DFT results

rhombohedral K3Pu3TeS8 (space group R-3m) by hybrid DFT (HSE06) => theoretical band gap 2.06 eV
triclinic C26H28CoN6O8 (space group P-1) by r²SCAN+rVV10 => theoretical band gap 1.55 eV
Nd3Os2O10 (space group C2/m) by hybrid DFT (HSE06) (remark: 4f levels left out) => theoretical band gap 0.00 eV
tetragonal Mn2CuAu9 (space group P4/mmm) by DFT (r2SCAN) => theoretical band gap 0.00 eV
Pd2PtAs (space group Cmcm) by DFT (r2SCAN) => theoretical band gap 0.00 eV
SrAl(PO4)2 (space group P-3m1) by hybrid DFT (HSE06) => theoretical band gap 0.00 eV
tetragonal CsBa2Mn2F11 (space group I4/mmm) by hybrid DFT (HSE06) => theoretical band gap 3.70 eV
TlCaIO6 (space group P-31c) by hybrid DFT (HSE06) => theoretical band gap 3.30 eV
triclinic C16H11FO4 (space group P-1) by hybrid DFT (HSE06) => theoretical band gap 2.85 eV
orthorhombic Cd2URuO8 (space group Cmmm) by hybrid DFT (HSE06) => theoretical band gap 0.97 eV
orthorhombic K2CrAs2 (space group Ibam) by hybrid DFT (HSE06) => theoretical band gap 0.00 eV
rhombohedral Y4MgRu2Cu (space group R-3m) by DFT (r2SCAN) => theoretical band gap 0.00 eV
triclinic CaNiP2O7 (space group P-1) by hybrid DFT (HSE06) => theoretical band gap 5.50 eV
triclinic C19H20O4 (space group P1) by hybrid DFT (HSE06) => theoretical band gap 4.98 eV
monoclinic Ge(NH3)2F4 (space group P21/c) by hybrid DFT (HSE06) => theoretical band gap 8.05 eV
rhombohedral YPt4CuGa2 (space group R-3m) by DFT (r2SCAN) => theoretical band gap 0.00 eV
monoclinic Ba3IrCl2 (space group C2/m) by r²SCAN+rVV10 => theoretical band gap 0.00 eV
tetragonal HfZrO4 (space group P-4m2) by GW (G0W0@r²SCAN) => theoretical band gap 6.38 eV
SrSnF6 (space group P312) by hybrid DFT (HSE06) => theoretical band gap 8.05 eV
hexagonal Sr6FeN5 (space group P63/mcm) by hybrid DFT (HSE06) => theoretical band gap 1.22 eV
hexagonal Fe3SnGe2 (space group P6/mmm) by hybrid DFT (HSE06) => theoretical band gap 0.00 eV
CuRuTeO6 (space group C2/c) by hybrid DFT (HSE06) => theoretical band gap 1.00 eV
tetragonal Fr3PdH5 (space group P4/mbm) by hybrid DFT (HSE06) => theoretical band gap 2.84 eV
orthorhombic MnAu2Sn6 (space group Immm) by DFT (r2SCAN) => theoretical band gap 0.00 eV